First-principles data

formula  system  method  q_ads (Bader, net) [e]  vacuum-level change caused by the adsorbate [eV]
EtCpH adsorbed on α-cristobalite SiO2(101) with 4.9 single silanols per nm²  intact molecule, surface coverage 0.61 nm^-2  r2SCAN+rVV10  0.07  -0.24